Computed values

crystal & space group & method & result & measured \\
\hline
YSc3Ge2C & P4/mmm, no. 123 & DFT-r2SCAN & magnetic moment 0.00 μB per atom & - \\
Pb3Ti3O6(BO3)2 & P31m, no. 157 & DFT-r2SCAN & volumetric mass density 6.40 g/cm³; decomposition energy (negative if stable) 51 meV per atom; cohesive energy 5.97 eV atom⁻¹ & - \\
DyMg4CuAg4 & P4mm & DFT-r2SCAN & cell volume per atom 18.5 A^3/atom & - \\
BaSbClF6 & R3m, no. 160 & DFT-r2SCAN & calculated Kane parameter Ep for the transition across the lowest direct bandgap 0.23 eV & - \\
Sc-Pd-Au compound Sc2PdAu & Fm-3m, no. 225 & DFT-r2SCAN & total solar absorptance of a smooth, flat surface 38 %; Q_LSP (−ε′/ε″) at 633 nm 0.90; reflectance R at λ = 633 nm 57 %; daylight transmittance at a film thickness of 10 nm 65 %; reflectance contrast between polarisations at 633 nm 0 points; ratio of the two largest principal plasma energies (smaller/larger) 1 & - \\
potassium copper sulfide K3Cu4S4 & P2/m, no. 10 & r2SCAN+rVV10 & smallest principal value of ħω_p 0.09 eV; total solar absorptance of a smooth, flat surface 76 %; Q_LSP (−ε′/ε″) at 633 nm 0.00; reflectance R at λ = 633 nm 14 % & - \\
cesium copper zinc sulfide CsCuZnS2 & I-4m2, no. 119 & r2SCAN+rVV10 & magnetic moment 0.00 μB per atom & - \\
La3BN & P3m1, no. 156 & r2SCAN+rVV10 & enthalpy of formation -0.52 eV atom⁻¹ & - \\
calcium palladium hydride CaPd3H & Pm-3m, no. 221 & DFT-r2SCAN & volumetric mass density 8.51 g/cm³; decomposition energy (negative if stable) 35 meV per atom; cohesive energy 3.86 eV atom⁻¹; DOS at EF 0.26 per eV per atom & - \\
rock salt PbSe & - & r2SCAN+rVV10 & volumetric mass density 8.21 g/cm³; decomposition energy (negative if stable) -357 meV per atom; cohesive energy 3.57 eV atom⁻¹ & density 8.274 g/cm³ (NaCl type, 300 K), cohesive energy 523 kJ/mol (heats of formation) \\
CsHgAs & Cmcm & DFT-r2SCAN & ε∞ 6.03; lowest zone-centre optical mode frequency 20 cm-1; maximum zone-center phonon frequency with LO-TO splitting 237 cm-1 & - \\
La-Al compound La3Al & Pm-3m, no. 221 & DFT-PBEsol & enthalpy of formation -0.20 eV atom⁻¹ & - \\
WMoSe2S2 & P-6m2, no. 187 & r2SCAN+D4, averaged at 300 K & ⟨mh*⟩ 0.81 m_e & - \\
silver gold sulfide AgAu3S2 & R-3m, no. 166 & DFT-HSE06 & calculated smallest direct band-gap energy Eg,dir 2.37 eV; calculated E_gap with SO coupling 1.97 eV & - \\
NaLuHg2O4 & C2/m & DFT-PBEsol & Raman shift of the strongest line above 50 cm⁻¹ 689 cm-1; Raman efficiency of the most intense line above 50 cm⁻¹ 2135.6 10⁻⁹ per cm and steradian; total Raman scattering efficiency above 50 cm⁻¹ (excluding LO modes) 3130.5 10⁻⁹ per cm and steradian; Raman peak area ratio A_strongest/A_total for non-LO modes above 50 cm⁻¹ 68 %; maximum zone-center phonon frequency without the nonanalytic correction 689 cm-1 & - \\
KTlS2 & I-42d & DFT-HSE06 & calculated electronic band gap 1.93 eV & - \\